Computed values

Q: What does PBEsol give for FeCoPd₄Ni₁₀ (#12)?
A: The atomic volume is 11.7 Å³ per atom.